DFT results

According to r²SCAN+rVV10, hexagonal lanthanum hydroxide has a magnetization M of 0.00 Bohr magnetons per atom.